First-principles data

one Ru atom on free-standing graphene with a six-atom hole (one ring), where it lands by r2SCAN+rVV10 (remark: the spin state depends on the k-mesh) → Hirshfeld moment of Ru 2.15 μB, net spin moment 1.86 μB